First-principles data

At the ωB97X-D3(BJ) level, the reactant complex of the gas-phase oxidative addition Rh(hfac)(CO) + CH3CH2I → Rh(C2H5)(hfac)I(CO) (singlet; hfac: hexafluoroacetylacetonate) shows a C-I distance (bond that the reaction breaks) of 2.13 Å, a C-I Mayer bond order (bond that the reaction breaks) of 1.00, a Rh-C distance (bond that the reaction forms) of 3.61 Å, a Rh-C Mayer bond order (bond that the reaction forms) of 0.00, a Rh-I distance (bond that the reaction forms) of 2.57 Å and a Rh-I Mayer bond order (bond that the reaction forms) of 0.68.